monoclinic Hg3TeS2 [Cc] was studied in HSEsol, where its formation energy per atom equals -0.25 eV atom⁻¹.
Within DD-r2SCANH with spin-orbit coupling, monoclinic Ag2Al2Te3S [C2] is found to have a computed band-gap energy of 2.38 eV.
trigonal Cr2WO6 [P-31m] was studied in r²SCAN, where its K_0 equals 261 GPa.
Within GGA-PBEsol, cubic Lu3RhZn2N [Fd-3m] is found to have a theoretical density of 11.17 g/cm3, an energy above the convex hull of competing phases of 81 meV per atom and a DOS at E_F of 0.63 per eV per atom.
Within r²SCAN, tetragonal SnGe15Si8 [P-42m] is found to have a K_0 of 78 GPa.
triclinic Bi12RhTa2TcO28 [P1] was studied in HSE, where its formation energy per atom equals -1.41 eV atom⁻¹.
Within r²SCAN, BaSrZrNbO6 [F-43m] is found to have a shear modulus G of 92 GPa and a modulus of elasticity of 235 GPa.
Within r²SCAN, orthorhombic Ti2Si3S [Cmcm] is found to have a formation energy per atom of -0.79 eV atom⁻¹.
The (001) surface of RaSn2O5 [Cmce] was studied in r²SCAN (remark: the crystal distorts in a learned potential), where its semi-local DFT electron affinity (EA) equals 3.46 eV and its semilocal IP equals 5.62 eV.
orthorhombic Ba5SrFe4O12 [Cmmm] was studied in r2SCAN+U, where its theoretical density equals 5.87 g/cm3 and its energy above the convex hull of competing phases equals 6 meV per atom.
cubic Sr12RuGe3H6O4 [Im-3] was studied in r²SCAN, where its volume per atom equals 19.9 Å³/atom.
Within the study of a defect (r2SCAN, against HSE06's band edges), indium incorporated on the germanium sublattice in hexagonal GeAs [P6_3/m] is found to have a ΔH_f of the defect at E_F = E_VBM + E_g/2 in its most favorable growth limit of 0.88 eV.
cubic Fe3Ni4Al8 (210) [Pm-3m] was studied in r²SCAN, where its specific surface energy equals 2.16 J/m^2.
Within r²SCAN, Zn2Sc3In5Sn2O18 [P3] is found to have a formation energy per atom of -2.28 eV atom⁻¹.
hexagonal Al2W3N6 [P6_322] was studied in r²SCAN, where its theoretical density equals 10.73 g/cm3, its energy above the convex hull of competing phases equals 10 meV per atom and its cohesive energy equals 6.40 eV atom⁻¹.
hexagonal Co7Ge4 [P6_3/mmc] (double counting: fixed, kelvin: 600) was studied in r2SCAN+DMFT at 600 K with a fixed double counting, where its proportion of states on the magnetic ions at the poorer edge of the DMFT band gap, defined as 0 if the gap is absent or set by a broad band equals 0.00 %.